LiScMo3O8 (P6_3mc, no. 186) | r²SCAN+U | volume per atom: 11.1 A^3/atom
RbUSbO6 (P4_1, no. 76) | r²SCAN | volume per atom: 17.3 A^3/atom
SrCaSb2S4F2 (P21) | r²SCAN+rVV10 | volume per atom: 22.0 A^3/atom
CsKHgGe (Ama2, no. 40) | r²SCAN+rVV10 | volume per atom: 36.5 A^3/atom
CrVO3 (R3c, no. 161) | r²SCAN+U | volume per atom: 9.9 A^3/atom
Mn5Fe3Si16 (Cm, no. 8) | r²SCAN | volume per atom: 12.7 A^3/atom
Li3PtGaGe (P3m1) | r²SCAN | volume per atom: 14.1 A^3/atom
SrCaTa3NbSi8O28 (P1) | r²SCAN | volume per atom: 14.1 A^3/atom